Computed values

Within PBEsol, Ba2SSeSr2Te2 in Pmm2, no. 25 ((1+1) SL) is found to have an enthalpy of formation of -1.9 eV/atom.
NbPt2Si2Ti in P21/c, no. 14 ((2+2) SL) was studied in PET-OMat-S (machine-learned potential), where its enthalpy of formation equals -0.9 eV/atom.
Within LDA, Co3Ni3Pt2 in Pmmn, no. 59 ((2+2) SL) is found to have an enthalpy of formation of -0.1 eV/atom.
A sheet of HfSSe was studied in LDA, where its enthalpy of formation equals -1.5 eV/atom.
Within vdW-DF-cx, cubic perovskite SrNbO3 in Pm-3m (remark: doubtful: it includes the strain energy of another functional's geometry) is found to have an enthalpy of formation of -3.2 eV/atom.
Within LAK, CaCu4O6Pb in Pmm2, no. 25 ((1+1) SL) (remark: doubtful: it includes the strain energy of another functional's geometry) is found to have an enthalpy of formation of -1.3 eV/atom.
Within r2SCAN, MoRh2Ta in P4/mmm, no. 123 ((1+1) SL) is found to have an enthalpy of formation of -0.3 eV/atom.
Within HSE06, La2N4VW in Pmma, no. 51 ((2+2) SL) is found to have an enthalpy of formation of -1.1 eV/atom.